Simulation summary

crystal  space group  method  remark  calculated band gap [eV]  measured
rhombohedral Tl2CaO2  R-3m, #166  HSE  -  2.32  -
triclinic C3H8N10O  P-1, #2  HSE  -  5.26  -
orthorhombic bromine monofluoride  P212121, #19  HSE  -  3.42  -
monoclinic Fe9Ge  C2/m, #12  r²SCAN  -  0.00  -
triclinic Na3Li3Mn2(CO3)2(PO4)2  P1, #1  r2SCAN+U  -  4.08  -
orthorhombic Eu3O4Br  Cmcm, #63  HSE  -  3.00  -
trigonal PtAgTlH6  P312, #149  HSE  -  1.50  -
LaYRh2B2N2  P4mm  r²SCAN  -  0.00  -
trigonal Er2SiAt2  P-3m1, #164  HSE  4f levels left out  0.36  -
SrZnCmRuO6  Pc  r²SCAN  -  1.31  -
tetragonal Ca2Ni3ZnP4  P-4m2, #115  HSE  -  0.00  -
tetragonal Ni9Zn2Sn  P4/mmm, #123  r²SCAN  -  0.00  -
K3Sr3GaSb4  P63mc  r2SCAN+rVV10  -  0.65  -
tetragonal HfTiON2  I4mm, #107  r²SCAN  -  1.38  -
hexagonal FrAs4O6Cl  P6/mmm, #191  r2SCAN+rVV10  -  3.91  -
monoclinic C4H12N18O4Zn  P21/c, #14  HSE  -  4.84  -
cubic BaSrCrSnO6  F-43m, #216  HSE  -  2.17  -
Cs3PO3F2  Fmm2  HSE  -  6.27  -
BiAlO3  Pnma  HSE  -  3.47  -
monoclinic CdUBr6  C2/m, #12  r2SCAN+rVV10  -  0.93  -
Cu3Co3Te2O16  P1  HSE  -  1.52  -
Ni2TiSn  P63/mmc  HSE  -  0.00  Ni2TiSn (Heusler, Fm-3m): band gap = 0 eV (a metal, no gap)
Fr2ZnF5  P4/mmm  HSE  -  1.58  -
orthorhombic Y3IrO7  Cmcm, #63  HSE  -  1.67  -